When AlB2 (P6/mmm) is calculated with r2SCAN meta-GGA, the formation energy per atom is -0.05 eV per atom. In the lab, it shows a formation enthalpy of -66.94 kJ/mol (298 K).
When PbGaSiH (P3m1) is calculated with PET-OMat-S (machine-learned potential) (remark: doubtful: it relaxed to a cell whose proportions differ from the given one's by over 8%), the formation energy per atom is 0.24 eV per atom.
We ran DFT-LDA on NiAs-type SnCu (P63/mmc) (remark: doubtful: it includes the strain energy of another functional's geometry) and found that its formation energy per atom is -0.05 eV per atom.
We ran MACE-MPA-0 (machine-learned potential) on NbMoCo6 (P-6m2) and found that its formation energy per atom is -0.09 eV per atom.
We ran DFT-LDA on Mg2SiGeO6 (R3) and found that its formation energy per atom is -2.83 eV per atom.
We ran GGA-PBE on akimotoite (MgSiO3) (R-3) (remark: doubtful: it includes the strain energy of another functional's geometry) and found that its formation energy per atom is -2.64 eV per atom. Measurements on it find a formation enthalpy of -1509 kJ/mol (akimotoite, 298 K).
We ran PET-OMAD-S (machine-learned potential) on HfOs (Pm-3m) and found that its formation energy per atom is -0.65 eV per atom. In experiments on it, the formation enthalpy is -93.4 kJ/mol, or -0.484 eV/atom.
When ScIn2GaN4 (R-3m) is calculated with PET-OMat-S (machine-learned potential), the formation energy per atom is -0.33 eV per atom.